Simulation summary

r²SCAN predicts that Mo<sub>2</sub>Rh<sub>9</sub>Zn in P4/mmm has a bare Drude plasma energy of 4.96 eV, a lowest unscreened intraband plasma energy over electric-field directions of 3.97 eV, an energy of the lowest-lying plasmon of 9.89 eV, a −ε′/ε″ (633 nm) of 0.15, a total solar absorptance of an opaque surface of 28 % and a daylight transmission at 10 nm thickness of 6 %.